Calculated properties

## Si vacancy on Ru/Si-terminated Pnma Ru2Si(100), unreconstructed surface, lowest-energy termination
DFT-PBEsol results
remark: not checked against measurements; its lowest form is Ru vacancy plus Ru on Si's site; a lower form of the defect may exist; may depend on the cell's size; this ideal face wouldn't be stable in equilibrium
effective formation energy for the stoichiometric composition of the bulk at 300 °C, relative to that bulk: 1.34 eV

## α-cristobalite SiO2(101) with 4.9 single silanols per nm², band of the bend of OH bonded to Si (mixed with the Si-O stretch of O bonded to Mg and Si; one mode per cell) at the reacting site after the step O-SiMe3* + MgCp2 → O-Mg(C5H5)* + Si(C5H5)Me3 (earlier: SiMe3(NMe2) binds at O-H and loses NMe2 as HNMe2), 1.6 nm² cell
DFT-PBEsol results
remark: not checked against measurements; the product may have lower forms
IR band intensity per simulation cell (electric field along the surface normal): 53 km/mol

## a Ge vacancy near the interface of pseudomorphic Si0.5Ge0.5 on Si(001), 7.7 Å into the Si0.5Ge0.5 from interface 1, at a site bonded to 3 Ge + 1 Si
DFT-HSE06 results
remark: one site in one model; a nearby site is lower; a lower state of another sort isn't counted; this method missed its lab check
E_T,vert(0→-1) − E_V(Si0.5Ge0.5): 0.44 eV
relaxation energy after the vertical transition from charge 0 to -1: 0.15 eV
E_T,vert(-1→0) − E_V(Si0.5Ge0.5): 0.15 eV
relaxation energy after the vertical transition from charge -1 to 0: 0.14 eV
configuration coordinate displacement ΔQ for the 0/-1 transition: 3.0 amu^½ Å

## amorphous In-Zn oxide (In:Zn = 2:1), O atom (neighbours In at 2.05 Å (which has 5 O), In at 2.13 Å (4 O), In at 2.19 Å (5 O); 3.24 Å from the defect) at an O vacancy (charge 0; the missing O was bonded to 3 In and 1 Zn; nearest metals In at 2.0 Å, In at 2.1 Å, In at 2.5 Å, Zn at 2.8 Å and In at 3.0 Å), 1 eV broadening, energy scale calibrated to ZnO's measured peak
LAK with a full core hole on r2SCAN geometries results
remark: such values missed their lab check; a learned potential made the glass; it may ionize in a larger cell
X-ray absorption onset E_onset at the O K edge (0.25 Mb criterion): 530.61 eV
intensity-weighted mean energy of the O K-edge absorption (528–548 eV): 538.14 eV
location of the 1st of 2 maxima in the O K-edge absorption cross-section: 532.6 eV
hν at the 2nd of 2 O K-edge absorption maxima: 535.0 eV